## initially clean amorphous HfO2 in which O is replaced by 2 Cl, 2.5 per square nanometre, recoil ejection of HfCl from the surface, kick along the outward normal to the group HfCl as a whole with ligands that it shared with its neighbours, which has 3 Hf-O, 3 Hf-Cl and 1 Cl-Hf bonds to the surface and whose Hf lies 3.63 Å below the highest atom, 1.19 nm² cell at 0 K
r2SCAN results
remark: a learned potential made the glass
mean length of its Hf–O bonds with the surface prior to the kick: 1.98 angstrom
mean length of its Hf–Cl bonds with the surface prior to the kick: 2.78 angstrom
initial length of the Cl–Hf bond to the surface: 2.62 angstrom
r(Hf–Cl) within the group, before the kick: 2.60 angstrom
group Bader charge q_Bader before recoil: 1.86 e
initial Bader charge of the Hf recoil atom: 2.52 e